At the hybrid DFT (HSE06) level, BaGe7P12 (R-3) (+2% biaxial strain in the (0001) plane) shows a computed smallest direct gap of 1.725 eV.
According to hybrid DFT (HSE06), SnCd2ZnSe4 (P1) has a formation energy of -0.60 eV per atom.
According to rev-vdW-DF2, ordered SnSe0.75Te0.25 (Pm) (on the lattice of Ge4Se3Te) has a density of states within about 0.2 eV of the Fermi level of 0.070 states/eV per atom.
At the r²SCAN+D3(BJ) level, VReSe4 (Cm) shows a computed band gap of 0.00 eV.
According to DD-r²SCANH, K2Li4SbAs (Pmm2) (+1.5% biaxial strain in the (001) plane) has a computed smallest direct gap of 1.833 eV and a median energy of the optical transitions of 4.621 eV.
At the vdW-DF2 level, CrMn2Ir3 (Amm2) (on the lattice of CrIr3Ru2) (remark: doubtful) shows a density of states within about 0.2 eV of the Fermi level of 1.146 states/eV per atom, a spin polarisation near the Fermi level of 1.16 % and a largest spin moment on one atom of 1.356 μB.
At the M06-SX level, C7H5NO5 (P-1) shows a computed smallest direct gap of 3.952 eV.
According to HSE06+D3, ordered AsSe1.5S0.5 (Cm) has a computed smallest direct gap of 1.503 eV.
According to optPBE-vdW, ZnN6 (C2) (-3% biaxial strain in the (001) plane, other dimensions held) (remark: doubtful) has a mean electron effective mass of 1.52 electron masses.
According to PET-MAD-S 1.6 (machine-learned potential), La2Rh3Ag (R-3m) has a lowest optical phonon at the zone centre (negative if imaginary) of 44.78 cm⁻¹.
According to PET-OMAD-S (machine-learned potential), CaZrN2 (R-3m) has a volume of 13.0 Å³ per atom.
According to DFT (LDA), CsSrH3 (Pm-3m) has a lowest optical phonon at the zone centre (negative if imaginary) of 68.73 cm⁻¹, a mean electronic relative permittivity of 3.628, a long-wavelength refractive index (mean over directions) of 1.905 and a birefringence (extraordinary less ordinary index) of 0.000.